{"compound": "trigonal Rb₂KTaNb₂O₉", "space_group": "P3m1", "method": "r²SCAN", "cell volume per atom [Å^3/atom]": 13}
{"compound": "hexagonal Ti₂Cu₃Si (titanium copper silicide)", "space_group": "P6₃/mmc", "method": "r²SCAN", "formation energy from the elements [eV atom⁻¹]": -0.4}
{"compound": "monoclinic TaNbN (tantalum niobium nitride)", "space_group": "P2₁/m", "system": "(001) face, 10.8 Å film", "method": "LDA", "remark": "doubtful: it includes the strain energy of another functional's geometry", "surface energy σ [J/m^2]": 3.3}
{"compound": "tetragonal Ba₂RuRhGe₂ (barium ruthenium rhodium germanide)", "space_group": "P-4m2", "system": "neutral Rh_Ru center, 24-atom cell", "method": "rev-vdW-DF2", "average DOS within approximately ±0.4 eV of the Fermi level [states/eV per atom]": 0.573}
{"compound": "orthorhombic Mg-Fe-Ga compound Mg₂FeGa₃", "space_group": "Cmcm", "method": "PET-OMat-S (machine-learned potential)", "GH [GPa]": 37.03, "Young's modulus (Voigt–Reuss–Hill average) [GPa]": 97.70, "Poisson's ratio (Hill)": 0.319, "polycrystalline longitudinal elastic wave velocity vl [km/s]": 5.099, "speed of sound (shear waves, polycrystal) [km/s]": 2.628, "Debye temperature derived from elastic moduli [K]": 346.3}
{"compound": "Nb2Ta2VAl", "space_group": "C2/m", "method": "RPA@r2SCAN", "formation energy from the elements [eV atom⁻¹]": 0.0}
{"compound": "tetragonal Ru₃ZnSi₂ (ruthenium zinc silicide)", "space_group": "P4/mmm", "method": "HSE06", "average DOS within approximately ±0.2 eV of the Fermi level [states/eV per atom]": 0.333}
{"compound": "tetragonal Hf₄MoGe₃ (hafnium molybdenum germanide)", "space_group": "I4/mcm", "system": "(101) face, 7.0 Å film", "method": "PBEsol", "surface energy σ [J/m^2]": 2.1}